DFT results

## SnS-type SnTe monolayer, uniaxial strain ε = -2% (armchair), other in-plane axis fixed, optimized from a polar initial guess
GGA-PBEsol results
remark: not checked against measurements; it has no polar well
lattice constant along the armchair (AC) axis: 4.384 Å
unit-cell length along the zig-zag direction: 4.473 Å
thickness from atomic positions (z_max − z_min): 3.18 Å
in-plane polar displacement of the cations along the armchair (AC) direction: -0.001 Å
armchair 2D stress σac (positive = tensile): -1.03 N/m
2D stress σ along the zigzag direction (σ > 0 for tension): -0.58 N/m

## an SnS-type monolayer of SnS, at +2% strain along the armchair axis with the other axis held, relaxed from a polar start
LDA results
remark: not checked against measurements
lattice constant along the armchair (AC) axis: 4.108 Å
unit-cell length along the zig-zag direction: 4.001 Å
thickness from atomic positions (z_max − z_min): 2.83 Å
in-plane polar displacement of the cations along the armchair (AC) direction: 0.199 Å
in-plane 2D polarization: 190 pC/m
mean effective charge of a metal cation over its polar off-centre shift: 4.9 e